Simulation summary

[MS-B86bl] LaRuZn(101̄0) [P6̄2m], 18.0 Å film: density of states within about 0.2 eV of the Fermi level = 0.491 states/eV per atom
[HSE06] BiS₃Sc(1 0 0) [P2₁/m], 6.1 Å film: surface energy = 0.36 J/m²